When NaHf4Cu2Si4As2Se2Cl [I4/mmm, tetragonal] is calculated with r2SCAN+rVV10 (remark: with spin-orbit coupling), the energy relative to competing phases is 41 meV per atom.
When Li2Mg3SnP4 [I-42m, tetragonal] is calculated with DFT (r2SCAN), the energy relative to competing phases is 24 meV per atom.
We ran r2SCAN+U on K18Ni10Sn11O40 [P1, triclinic] and found that its energy relative to competing phases is 24 meV per atom.
When LiMgB3C3 [R-3c, rhombohedral] is calculated with DFT (r2SCAN), the energy relative to competing phases is 46 meV per atom and the cohesive energy Ec is 5.85 eV atom⁻¹.
We ran DFT (r2SCAN) on Ti2ZnN [C2/m, monoclinic] and found that its energy relative to competing phases is 53 meV per atom and its DOS at EF is 0.39 per eV per atom.
When ordered HfOs2Sn0.5Si0.5 [P4/mmm, tetragonal] is calculated with DFT (r2SCAN), the energy relative to competing phases is 135 meV per atom.
We ran hybrid DFT (HSE06) on Bi2ThO4Te [P4/mmm, tetragonal] (remark: with spin-orbit coupling) and found that its energy relative to competing phases is 53 meV per atom.
We ran r2SCAN+U on MnTiV4O14 [R-3] and found that its energy relative to competing phases is 15 meV per atom.
We ran r2SCANh on Ag15InAl16Te8S24 [P1, triclinic] (remark: with spin-orbit coupling) and found that its energy relative to competing phases is 66 meV per atom.
When Th4ZrAgIn2 [I4/mcm] is calculated with DFT (r2SCAN), the energy relative to competing phases is 42 meV per atom and the DOS at EF is 1.11 per eV per atom.
We ran DFT (r2SCAN) on Sr16Bi7PdPtSc7O48 [P1] and found that its energy relative to competing phases is 5 meV per atom.
When BiAlSn6O16 [C2/m, monoclinic] is calculated with DFT (r2SCAN), the energy relative to competing phases is 40 meV per atom and the cohesive energy Ec is 4.80 eV atom⁻¹.